Computed values

compound; symmetry; system; method; EA [eV]
(11-20)-oriented Ba2AuN surface; R-3m, rhombohedral; thickness t = 10.0 Å; HSE12s+SOC; 2.1